Simulation summary

Q: What does r2SCAN give for Mg₂ScCr₃S₈ (space group R3̄m)?
A: The density is 3.07 g/cm³, the energy above competing phases is 21 meV/atom and the cohesive energy is 4.40 eV/atom.